Computed values

Within r²SCAN+rVV10, H adsorbed on clean Al(110), coverage 4.4 nm⁻² (0.90 nm² surface cell) (remark: a rebuilt layer, which a real surface needn't reach) is found to have a mean Bader charge before the modification (lifted surface Al bonded to 4 H of the added atoms) of -0.07 e, a mean Bader charge after the modification (lifted surface Al bonded to 4 H of the added atoms) of 1.87 e, a mean length of the intact back bonds to Al before the modification (lifted surface Al bonded to 4 H of the added atoms) of 2.822 Å and a mean length of the intact back bonds to Al after the modification (lifted surface Al bonded to 4 H of the added atoms) of 2.869 Å.
An N atom (in C2H6N; bonded to 2 C, and to 2 Mo of the surface) of the adsorbed product of the step SiMe3* → SiMe2* + Me* (earlier: SiMe3(NMe2) dissociates at its bond to NMe2) on bare Mo(110) surface (surface coverage 0.89 nm⁻²) was studied in PBEsol ΔSCF on r²SCAN+rVV10 geometries (remark: its lab check passed, but had no case like this; the product may have lower forms), where its core-level N 1s binding energy (from the Fermi level, calibrated to one measured line) equals 398.65 eV.
Within optB88-vdW//rev-vdW-DF2, CH3N(CH)CHCN(CH3)CH3* + O* → CH3N(CH)CHCN(CH2)CH3* + OH* on Co(0001) (remark: not checked against measurements) is found to have a reaction energy (each species adsorbed separately) of 0.32 eV.
Within CCSD(T)//ωB97X-D3(BJ), the reaction of MoF6 with CH3OH to form Mo(CH3O)F5 and HF in the gas phase (remark: the same calculation in ωB97M-V missed its lab check on activation energies; its basis overbinds saddles with such heavy atoms, so the barrier is probably too low) is found to have an activation enthalpy at 298 K (from separated reactants, singlet path) of 35.7 kJ/mol.
Within r²SCAN+rVV10, an antiparallel-stacked HfS2 bilayer (interlayer sliding, AbC AcB → AbC BaC) (8 GPa out-of-plane compression, bottom-to-top site notation, anions capitalized) (remark: not checked against measurements) is found to have a 2D elastic constant C11 of one layer of 90.8 N/m and a 2D elastic constant C12 of one layer of 16.0 N/m.
Within rev-vdW-DF2, AlHMe2 adsorbed on bare Rh(111) (molecular adsorption, coverage 1.01 nm⁻²) (remark: at best metastable, as a reacted form is lower in r2SCAN+rVV10) is found to have a shortest bond from adsorbate Al to surface Rh of 2.45 Å.
The vacancy-mediated jump of one Sn solute atom into an adjacent vacant Nb site in Nb (Im-3m, No. 229) (d = 2.86 Å, Δ(x, y, z) = (0.5, 0.5, 0.5) in fractional coordinates) was studied in PBEsol + a wind-force scattering model (remark: the same calculation in r2SCAN missed its lab check; its sign is often wrong in transition metals), where its electron-wind coefficient K, the wind's effective charge times the resistivity (negative if pushed along the electron flow) (current along the jump) equals 84 μΩ cm.
Interstitial C in 4H-SiC (P63mc) (net spin 1 μB at charge -1 and 0 μB at charge -2) was studied in HISS, where its mass-weighted displacement ΔQ between the charge states (-1/-2) equals 1.16 amu^½ Å and its largest displacement of an atom between the charge states (-1/-2) equals 0.14 Å.
the transition state for diffusion of N into the Si-terminated tetragonal MoSi2(112) surface (adsorbed nitrogen at 4.8 atoms per nm² (4 per cell), only the most loosely bound atom going subsurface, between its most favorable sites on the surface and at most 2.15 Å below it) was studied in rev-vdW-DF2, where its largest displacement of a host atom (in the cell, from all its N atoms together) equals 0.71 Å and its strain energy of the host lattice (in the cell, from all its N atoms together) equals 2.25 eV.
Within harmonic transition-state theory on optB88-vdW//rev-vdW-DF2, SiH4* + Cl* → SiH3* + HCl* on W(110) (remark: the same calculation in rev-vdW-DF2 missed its lab check on barriers; only an estimate, as no saddle converged) is found to have a log10 of the forward rate constant in s⁻¹ (200 °C, per site at unit coverages) of -8.0, a log10 of the forward rate constant in s⁻¹ (300 °C, per site at unit coverages) of -4.1, a log10 of the forward rate constant in s⁻¹ (400 °C, per site at unit coverages) of -1.3 and a log10 of the backward rate constant in s⁻¹ (300 °C, per site at unit coverages) of 11.6.
Ni2Zr (Fd-3m, No. 227) (crystal structure from r2SCAN) was studied in PBEsol + Boltzmann transport with a constant mean free path (remark: not checked against measurements; the lattice has imaginary phonons at 295 K in one or more functionals), where its transverse orbital magnetoresistance Δρ/ρ (averaged over three axes, with field times mean free path at 100 T nm) equals 1.4 %, its transverse orbital magnetoresistance Δρ/ρ (averaged over three axes, with field times mean free path at 1000 T nm) equals 44 %, its longitudinal orbital magnetoresistance Δρ/ρ (averaged over three axes, with field times mean free path at 100 T nm) equals 0.74 % and its longitudinal orbital magnetoresistance Δρ/ρ (averaged over three axes, with field times mean free path at 1000 T nm) equals 16 %.
The reaction Zr* + 4 F* + 2 Hhfac(g) → Zr vacancy + ZrF2(hfac)2(g) + 2 HF(g) at a top Zr atom (originally bonded to already come out onto the surface, 6.4 Å from its site, and has 6 F) on fluorine-terminated m-ZrO2(-111) with a F surface density of 18.0 nm⁻² (reconstructed surface, 1.33 nm² cell) was studied in RPBE//r²SCAN+rVV10 (remark: r2SCAN+rVV10 missed its lab check on which materials etch; the surface has many rebuilt forms, and lower ones may exist; the surface is metastable, as it has a lower form), where its overall reaction energy per atom removed equals 1.32 eV.
Within hybrid DFT (HSE06), polar orthorhombic (Pca21) Hf0.5Zr0.5O2 with La on 12.5% of the cation sites and W on 6.25% of the cation sites (stress-free, one quasi-random Hf13Zr13La4W2O64 cell) is found to have a mean static permittivity (at fixed strain) of 29.2, a static permittivity along the long axis a (at fixed strain) of 21.5, a static permittivity along b (at fixed strain) of 34.5 and a static permittivity along the polar axis c (at fixed strain) of 31.6.
a free-standing (101) slab of polar orthorhombic (Pca21) ZrO2 with 8 cation layers (1 HCl added per 37 Å² cell on each of the two surfaces, polar c axis, (+) and (−) faces those of the as-cut slab) was studied in r²SCAN+rVV10 (remark: not checked against measurements; the film left that phase as it relaxed, and what it became depends on the search), where its mean bond length of Cl bound to 1 cation (at the polarization's positive face) equals 2.45 Å, its mean Bader charge of Cl bound to 1 cation (at the polarization's positive face) equals -0.69 e, its mean bond length of O bound to 3 cations (at the polarization's positive face) equals 2.11 Å, its mean Bader charge of O bound to 3 cations (at the polarization's positive face) equals -1.31 e, its mean bond length of OH bound to 2 cations (at the polarization's positive face) equals 2.20 Å and its mean Bader charge of OH bound to 2 cations (at the polarization's positive face) equals -0.70 e.
Within DFT-PBEsol, Ir (Fm-3m, No. 225) ([110] tensile deformation with full transverse and shear relaxation) is found to have a true tensile stress (at 1% tensile strain) of 5.93 GPa, a true tensile stress (at 2.5% tensile strain) of 13.6 GPa, a true tensile stress (at 5% tensile strain) of 23.4 GPa and a true tensile stress (at 7.5% tensile strain) of 29.5 GPa.
Within r²SCAN ΔSCF on r²SCAN+rVV10 geometries, a B atom (bonded to 3 H, and to 3 Ru of the surface) of intact adsorbed BH3 on Ru(0001) surface with a 1/4 ML p(2×2) oxygen adlayer in hcp hollow sites (surface coverage 0.99 nm⁻²) (remark: its lab check passed, but had no case like this; at best metastable, as a reacted form is lower) is found to have a core-level B 1s binding energy (from the Fermi level, calibrated to one measured line) of 188.30 eV.